Crystal	Functional	Remark	Electron barrier [eV]	Hole barrier [eV]
Al(110) on an Ag2ZnSiS4(010) substrate	r2SCAN+rVV10 with HSE06 band edges	this method failed a lab check: a barrier's change between two metals on one substrate	1.09	1.89
MgAu(110) on an Y2O3(110) substrate	r2SCAN+rVV10 with HSE06 band edges	this method failed a lab check: a barrier's change between two metals on one substrate	1.82	3.86